DFT results

compound & space group & system & functional & result \\
\hline
Zr$_4$Ti$_4$ZnAg$_3$ & I4mm & - & DFT (PBEsol) & density of states within about 0.4 eV of the Fermi level 0.917 states/eV per atom \\
Sn$_2$TiSe$_3$Te$_3$ & Cm & - & rev-vdW-DF2 & formation energy -0.42 eV/atom \\
Tl$_2$CdTiS$_4$ & I-42m & - & DFT (PBEsol) & electron effective mass 0.32 m_e \\
Cd2SnSe3S & Cm & +2.4% uniaxial strain along [001] & DFT (PBEsol) & electron effective mass 0.14 m_e \\